[HSE03] tetragonal InAl2As2Sb (I-4m2, #119), (100) surface, 8.5 Å thick film: theoretical smallest valence-to-conduction band gap at the same k-point = 1.648 eV
[HSE] monoclinic MgBeCd2Te4 (Cm, #8), (010) surface, 4.4 Å thick film: theoretical smallest valence-to-conduction band gap at the same k-point = 3.213 eV
[GGA-PBEsol] orthorhombic Cs3VO2S2 (Imm2, #44): theoretical smallest valence-to-conduction band gap at the same k-point = 2.354 eV
[r2SCAN+D4] USb2O6 (C2/m), sheet, 2 layers: theoretical smallest valence-to-conduction band gap at the same k-point = 1.861 eV
[vdW-DF3-opt2] Sc5AlN6 (Cmmm): theoretical smallest valence-to-conduction band gap at the same k-point = 0.231 eV
[HSE] monoclinic InAl3P3As (Cm, #8), (010) surface, 6.0 Å thick film: theoretical smallest valence-to-conduction band gap at the same k-point = 1.132 eV
[HISS] CsHg2GaSe4, thin (001)-oriented layer, ca. 9 Å thick, in the ordered crystal's own setting: theoretical smallest valence-to-conduction band gap at the same k-point = 3.054 eV
[HSE] orthorhombic AgInS2 (Pmn2_1, #31), (100) surface, 4.1 Å thick film: theoretical smallest valence-to-conduction band gap at the same k-point = 2.588 eV [experiment: bulk AgInS2 (chalcopyrite, I-42d): band gap 1.9 eV (direct, at unspecified low temperature, electroreflectance)]
[SCAN] orthorhombic GeSi5 (Pmn2_1, #31): theoretical smallest valence-to-conduction band gap at the same k-point = 0.877 eV
[HSE] BaZnSi (P63/mmc), (11-20) surface, 4.3 Å film: theoretical smallest valence-to-conduction band gap at the same k-point = 0.952 eV
[rMS-RPBEl] rhombohedral In2Te3 (R-3c, #167), (10-11) surface, 6.1 Å thick film: theoretical smallest valence-to-conduction band gap at the same k-point = 1.045 eV [experiment: bulk In2Te3 (F-43m): smallest direct gap 1.14 eV (298 K)]
[HSE] orthorhombic Cs2RbI3 (Immm, #71), (100) surface, 5.3 Å thick film: theoretical smallest valence-to-conduction band gap at the same k-point = 4.623 eV
[r2SCAN+D3(BJ)-ATM] alpha-Rb2Te, (010) surface, 5.5 Å thick film: theoretical smallest valence-to-conduction band gap at the same k-point = 1.892 eV
[r2SCAN+D3(BJ)] rhombohedral Sr2AgO2Br (R-3m, #166), (11-20) surface, 4.0 Å thick film: theoretical smallest valence-to-conduction band gap at the same k-point = 2.655 eV
[r²SCAN] rhombohedral W3Te4 (R-3, #148), (0001) surface, 7.8 Å thick film (remark: doubtful: the gap is so narrow that the bands may be crossed or inverted): theoretical smallest valence-to-conduction band gap at the same k-point = 0.053 eV
[r2SCAN+rVV10] hexagonal NiO2 (P6_3mc, #186), ultrathin sheet, 2-layer slab: theoretical smallest valence-to-conduction band gap at the same k-point = 1.784 eV